PbSe0.244S0.756 (Fm-3m), random alloy by r²SCAN+rVV10 -> mean nearest neighbour distances (Pb–Se) 3.04 Å, mean nearest neighbour distances (Pb–S) 2.98 Å
Cu₂CdSnTe₃Se (I-42m, No. 121), random alloy by r²SCAN+rVV10 -> mean nearest neighbour distances (Cu–Te) 2.57 Å, mean nearest neighbour distances (Cu–Se) 2.43 Å, mean nearest neighbour distances (Cd–Te) 2.82 Å, mean nearest neighbour distances (Cd–Se) 2.67 Å, mean nearest neighbour distances (Sn–Te) 2.78 Å, mean nearest neighbour distances (Sn–Se) 2.61 Å